DFT results

When tetragonal Ta5Mo4Ir (P4/mmm, #123) is calculated with r2SCAN, the g(EF) is 0.50 per eV per atom.

When cubic PdGaSi (F-43m, #216) is calculated with r2SCAN, the g(EF) is 0.28 per eV per atom.